DFT results

Compound; Symmetry; Theory; Remark; CBM effective mass [mₑ]
monoclinic Al2SeSTe; Cc; WC; doubtful; 0.43
monoclinic Ba5Bi2O2; C2/m; HISS; -; 0.67
GaAlSb2; I-42d; PBEsol; doubtful; 0.05
monoclinic Mg2Ge2PAs3; C2; r²SCAN; -; 0.13